1. amorphous Si0.82Al0.18O1.342N0.379: hybrid DFT (HSE06) (remark: a learned potential made the glass) calculated gap with tail states 5.149 eV